DFT results

PBE+D3(BJ) gives As substituting for Se (site 1 of 2) in Pt2SSe2Te [Pm] (1 in 8) an a-axis lattice constant of 4.914 Å, a b-axis length of 3.795 Å, a unit-cell edge length c of 6.565 Å, an average of the 3 shortest interatomic distances from the doping site of 2.544 Å and a per-atom volume change ΔV/V0 of -0.232 %. DFT-PBEsol gives Zn_Hg in zinc-blende mercuric telluride (1 out of 16) an a-axis lattice constant of 6.497 Å, an average of the 4 shortest interatomic distances from the doping site of 2.658 Å and a per-atom volume change ΔV/V0 of -1.319 %. DFT-r2SCAN predicts that Ni_In in AlInZnO₄ [#74] (1 out of 4) has an a-axis lattice constant of 5.823 Å, a b-axis length of 6.011 Å, a unit-cell edge length c of 8.531 Å, an average of the 6 shortest interatomic distances from the doping site of 1.971 Å and a per-atom volume change ΔV/V0 of -3.590 %. DFT-PBEsol gives Ti8Si7Ge [C2/m] an a-axis lattice constant of 8.407 Å, a b-axis length of 7.218 Å and a unit-cell edge length c of 7.570 Å. DFT-r2SCAN gives Sc₃Ga₃In₂N₈ [#6] an a-axis lattice constant of 5.984 Å, a b-axis length of 3.408 Å, a unit-cell edge length c of 10.62 Å, a D_calc of 5.255 g/cm^3, a mean nearest-neighbour distance of 2.016 Å and a conventional-cell β of 90.35 degrees. PBE+D3(BJ) gives Ga₃InSe₂S₂ [#156] an a-axis lattice constant of 3.750 Å and a unit-cell edge length c of 15.88 Å. DFT-PBEsol gives Hf substituting for Nb (site 1 of 2) in TiNb2CN2 [Imm2] (25% Hf) an a-axis lattice constant of 3.092 Å, a b-axis length of 4.379 Å, a unit-cell edge length c of 9.281 Å, an average of the 6 shortest interatomic distances from the doping site of 2.204 Å and a per-atom volume change ΔV/V0 of 1.600 %. DFT-PBE gives Nb_Zr in monoclinic zirconium dioxide [#14] (doped with 25% niobium) an a-axis lattice constant of 5.154 Å, a b-axis length of 5.209 Å, a unit-cell edge length c of 5.365 Å, an average of the 7 shortest interatomic distances from the doping site of 2.136 Å and a per-atom volume change ΔV/V0 of -1.776 %.